Simulation summary

crystal, symmetry, system, functional, remark, result
Ca2Ir3Rh, R-3m, -, DFT-PBEsol, -, DOS near EF (about ±0.4 eV) 0.947 states/eV per atom
trigonal Ba3SSe2, P-3m1, "Vac_Se⁰ center, 24-atom supercell, referenced to the pure elements", PBEsol+D3(BJ), doubtful, defect formation enthalpy ΔHf 5.52 eV